1. Co1 Cu1 Pt2 (space group P4/mmm, #123): DFT-LDA cell volume per atom 12.8 Å³ per atom
2. Au6 Sn1 Ti1 (space group C2/m, #12): optB88-vdW (remark: doubtful: it includes the strain energy of another functional's geometry) formation energy per atom -0.15 eV atom⁻¹
3. B4 Fe1 Pd3 (space group Pmm2, #25): GGA-PBEsol calculated band-gap energy 0.00 eV
4. Al1 Au2 In1 Y1 (space group P4/nmm, #129): SevenNet-l3i5 (machine-learned potential) C11 77.06 GPa, C12 93.03 GPa, C13 79.79 GPa, C33 107.6 GPa, C44 15.43 GPa
5. Cd1 Ga1 S1 Sb1 (space group R3m, #160), under biaxial strain of +3% in the (11-20) plane, other dimensions fixed: GGA-PBEsol strain energy per atom 17.29 meV/atom, mean in-plane stress σ∥ (positive = tensile) 3.446 GPa
6. Ca3 In1 Ni8 (space group R3m, #160), under 15 GPa pressure: GGA-PBEsol calculated band-gap energy 0.00 eV
7. Co6 Nb1 V1 (space group P-6m2, #187): r²SCAN cell volume per atom 11.1 Å³ per atom
8. Al1 Co1 Ru1 Ta1 (space group Pmmm, #47), at the lattice parameters of TaRuCoCu: r²SCAN net spin moment 0.00 Bohr magnetons per atom
9. Br2 I1 Pb1 Tl1 (space group Cmc2_1, #36): r²SCAN (remark: doubtful) hole effective mass (harmonic mean over directions) 0.757 m₀
10. Al6 Os1 Re1 U4 (space group P-3m1, #164): DFT-LDA net spin moment 0.56 Bohr magnetons per atom
11. O8 Ta1 V3 (space group R-3, #148): GGA-PBEsol (remark: without LO-TO splitting) ω_max(Γ) 694 cm^-1
12. Cs1 N2 V1 (space group Fd-3m, #227): vdW-DF3-opt1 cell volume per atom 17.8 Å³ per atom
13. Er1 Ir1 Si3 (space group I4mm, #107): PET-OMat-S (machine-learned potential) C44 54.05 GPa, Hill-averaged Poisson ratio 0.331, vL (polycrystal) 4.757 km/s, vt (polycrystal) 2.390 km/s, elastic Debye temperature θD 310.0 K
14. Au6 Sn5 (space group C2/c, #15), +1.5% biaxial strain parallel to (001): HSE calculated band-gap energy 0.00 eV
15. S1 Se1 Tl1 (space group P2_1/c, #14): r²SCAN hole effective mass (harmonic mean over directions) 0.466 m₀
16. Mn1 Ni5 Pt4 (space group P4/m, #83): WC mean density of states in a window of roughly ±0.2 eV centred on EF 1.335 states/eV per atom, spin polarisation near the Fermi level -32.51 %, maximum site-projected spin moment 3.292 μB
17. MgNiGe2 (space group Cmcm): r²SCAN cell volume per atom 16.4 Å³ per atom
18. Kr (space group P63/mmc), +1% uniaxial strain along [1-100]: rVV10 conduction-band effective mass 0.43 m₀; vs experimental value: unstrained Kr (solid, Fm-3m): electron mass 0.5 m_e (from Wannier series of methyl iodide impurity, impurity absorption spectra)
19. Co1 Pd5 (space group C2/m, #12): GGA-PBEsol mean density of states in a window of roughly ±0.2 eV centred on EF 1.288 states/eV per atom, spin polarisation near the Fermi level -57.77 %, maximum site-projected spin moment 2.138 μB
20. C6H6INO (space group P21), at 0.5 GPa: r2SCAN+D3(BJ) (remark: doubtful) conduction-band effective mass 4.47 m₀
21. Mo5Ni2 (space group C2/m), at 3 GPa: r²SCAN mean density of states in a window of roughly ±0.2 eV centred on EF 0.772 states/eV per atom
22. Pb2AlNbO6 (space group Fm-3m), +2.4% uniaxial strain along [110]: optB88-vdW calculated band-gap energy 2.49 eV
23. Hg2 S1 Te2 Zn1 (space group P3m1, #156): GGA-PBEsol C44 14.35 GPa, Hill-averaged Poisson ratio 0.364, vL (polycrystal) 3.018 km/s, vt (polycrystal) 1.395 km/s, elastic Debye temperature θD 151.8 K
24. ZrPd2Cu (space group I4/mmm): MS1 (remark: doubtful: it includes the strain energy of another functional's geometry) formation energy per atom -0.67 eV atom⁻¹